Calculated properties

[r²SCAN] Au4NiZn2 (#139): bare conduction-electron plasma energy E_p = 3.60 eV, smallest eigenvalue of the unscreened plasma frequency tensor = 3.08 eV, plasmonic quality factor −ε_1/ε_2 at 633 nm = 0.63, α_s (opaque sample) = 30 %, luminous transmittance of a 10 nm thick film = 21 %, width of the photon-energy range with hyperbolic dispersion = 0.00 eV